Calculated properties

C4Ti3W (No. 65) | r²SCAN | heat of formation: -0.78 eV/atom
Os3PdPtRu5 (No. 160) | HSE06+D3 | V/N: 13.3 Å3/atom
CuO14Pb3Ru4 (No. 166) | GGA-PBEsol | incompressibility: 171 GPa
Co3FeSc2 (No. 166) | r²SCAN | shear modulus μ: 42 GPa | elastic modulus: 115 GPa